compound	system	method	remark	result	lab value
film of Ir on InP(110)	-	r²SCAN with HSE06 band edges	this method failed a lab check: a barrier's change between two contacts on one III–V crystal; this method failed a lab check: a barrier's change between two nitrides or other such compounds on Si or Ge	E_c − E_F at the interface 0.11 eV; E_F − E_v at the interface 1.22 eV	-
rhombohedral PdCoO2(01-12) contact on tetragonal AlInAs2(100) [zincblende (110)]	-	r²SCAN+rVV10 with HSE06 band edges	this method failed a lab check: a barrier's change between two metals on one substrate	E_c − E_F at the interface 0.57 eV; E_F − E_v at the interface 0.83 eV	-
Fm-3m HfN(100) on I4/mmm Th2N2Te(101)	-	r²SCAN+rVV10 with HSE06 band edges	this method failed a lab check: a barrier's change between two metals on one substrate	E_c − E_F at the interface 0.32 eV; E_F − E_v at the interface 1.73 eV	-
film of RhGe on 3C-SiC(001)	-	r²SCAN with HSE06 band edges	this method failed its lab check	E_c − E_F at the interface 0.58 eV; E_F − E_v at the interface 1.65 eV	-
film of NiB on AlN(10-10)	-	r²SCAN with HSE06 band edges	this method failed its lab check	E_c − E_F at the interface 2.62 eV; E_F − E_v at the interface 2.98 eV	-
film of PtCoO2 on AlGaN2(000-1)	-	r²SCAN with HSE06 band edges	this method failed its lab check	E_c − E_F at the interface 0.75 eV; E_F − E_v at the interface 3.44 eV	-
film of Co2Si on InAlAs2(001)	-	r²SCAN with HSE06 band edges	this method failed a lab check: a barrier's change between two contacts on one III–V crystal; this method failed a lab check: a barrier's change between two nitrides or other such compounds on Si or Ge	E_c − E_F at the interface 0.63 eV; E_F − E_v at the interface 0.73 eV	-
hexagonal Cr2AlC(0001) contact on cubic GaSb(110)	-	r²SCAN+rVV10 with HSE06 band edges	this method failed a lab check: a barrier's change between two metals on one substrate	E_c − E_F at the interface 0.38 eV; E_F − E_v at the interface 0.24 eV	-
cubic Au(100) contact on tetragonal AuBr(001)	-	r²SCAN+rVV10 with HSE06 band edges	this method failed a lab check: a barrier's change between two metals on one substrate	E_c − E_F at the interface 1.36 eV; E_F − E_v at the interface 1.14 eV	-
film of ScPd2Ga on BAs(110)	-	r²SCAN with HSE06 band edges	this method failed its lab check	E_c − E_F at the interface 1.46 eV; E_F − E_v at the interface 0.30 eV	-
film of Be4B on H-terminated diamond(001)	-	r²SCAN with HSE06 band edges	this method failed its lab check	E_c − E_F at the interface 4.90 eV; E_F − E_v at the interface 0.40 eV	-
orthorhombic Pd3B(001) contact on tetragonal CdZnTe2(100) [zincblende (110)]	-	r²SCAN+rVV10 with HSE06 band edges	this method failed a lab check: a barrier's change between two metals on one substrate	E_c − E_F at the interface 0.79 eV; E_F − E_v at the interface 0.74 eV	-
tetragonal CoPt(001) contact on cubic MgSe(100)	-	r²SCAN+rVV10 with HSE06 band edges	this method failed a lab check: a barrier's change between two metals on one substrate	E_c − E_F at the interface -0.17 eV; E_F − E_v at the interface 2.71 eV	-
4H-SiC with an a-P0.6Hf0.4O2.3 overlayer	-	r²SCAN with hybrid band edges	a learned potential made the glass; this method failed a lab check: barrier for electrons	conduction band offset (barrier for electrons) 2.921 eV	-
CuGa2 on c-BN(110)	-	r²SCAN with HSE06 band edges	this method failed its lab check	E_c − E_F at the interface 2.34 eV; E_F − E_v at the interface 3.44 eV	-
GaN with an a-Zn0.9Sr0.1O overlayer	-	r²SCAN with hybrid band edges	a learned potential made the glass; this method failed a lab check: barrier for electrons	conduction band offset (barrier for electrons) -0.329 eV	-
Si→As substitution at the CoSi2/Si(111) interface (type B)	1.95 × 10¹⁴ atoms per square centimeter	HSE06	an idealized interface; the same calculation in r2SCAN failed its lab check	barrier height for electrons (Φ_B,n) 0.40 eV; Schottky barrier height to p-type material, φ_Bp 0.76 eV	-
ZrB12 on ZnTe(001)	-	r²SCAN with HSE06 band edges	this method failed its lab check	E_c − E_F at the interface 0.87 eV; E_F − E_v at the interface 1.09 eV	-
Ir(111) on a SrO-terminated cubic perovskite-structured SrTiO3(001) substrate	-	r²SCAN+rVV10 with HSE06 band edges	the interface didn't stay intact	E_c − E_F at the interface 1.72 eV	-
film of MgAg on InP(110)	-	r²SCAN with HSE06 band edges	this method failed its lab check	E_c − E_F at the interface 0.20 eV; E_F − E_v at the interface 1.14 eV	-
cubic Rh2P(111) contact on hexagonal CaIn2P2(0001)	-	r²SCAN+rVV10 with HSE06 band edges	this method failed a lab check: a barrier's change between two metals on one substrate	E_c − E_F at the interface 0.79 eV; E_F − E_v at the interface 0.35 eV	-
Nb(110) on a cubic perovskite-structured KMgF3(110) substrate	-	r²SCAN+rVV10 with HSE06 band edges	-	E_c − E_F at the interface 2.98 eV	-
tetragonal Ta5Si3(101) contact on monoclinic Ta2O5(100)	-	r²SCAN+rVV10 with HSE06 band edges	this method failed a lab check: a barrier's change between two metals on one substrate	E_c − E_F at the interface 0.73 eV; E_F − E_v at the interface 3.96 eV	-
film of HfRh3 on InAlAs2(001)	-	r²SCAN with HSE06 band edges	this method failed its lab check	E_c − E_F at the interface 0.75 eV; E_F − E_v at the interface 0.61 eV	-
ScCu on Ge(110)	-	r²SCAN with HSE06 band edges	this method failed its lab check	E_c − E_F at the interface 0.41 eV; E_F − E_v at the interface 0.25 eV	-
Ru on ZnO(0001)	-	r²SCAN with HSE06 band edges	this method failed its lab check	E_c − E_F at the interface 0.73 eV; E_F − E_v at the interface 1.77 eV	Ru on ZnO: Schottky barrier for electrons = 0.76 eV (film)
GaN with an a-Al0.7P0.3O1.31N0.33 overlayer	-	r²SCAN with hybrid band edges	a learned potential made the glass; this method failed a lab check: barrier for electrons	conduction band offset (barrier for electrons) 3.023 eV	-
film of Ti3Ga on AlN(0001)	-	r²SCAN with HSE06 band edges	this method failed its lab check	E_c − E_F at the interface 2.60 eV; E_F − E_v at the interface 3.01 eV	-
Cu(111) on KBr(110) (rock salt structure)	-	r²SCAN+rVV10 with HSE06 band edges	-	E_c − E_F at the interface 2.35 eV	-
4H-SiC with an a-Si0.6Be0.4O0.97N0.42 overlayer	-	r²SCAN with hybrid band edges	a learned potential made the glass; this method failed a lab check: barrier for electrons	conduction band offset (barrier for electrons) 2.49 eV	-
cubic ScRh3(110) contact on rhombohedral CaPdF6(01-12)	-	r²SCAN+rVV10 with HSE06 band edges	this method failed a lab check: a barrier's change between two metals on one substrate	E_c − E_F at the interface 1.17 eV; E_F − E_v at the interface 3.27 eV	-
film of LaPb3 on c-BN(110)	-	r²SCAN with HSE06 band edges	this method failed its lab check	E_c − E_F at the interface 2.76 eV; E_F − E_v at the interface 3.02 eV	-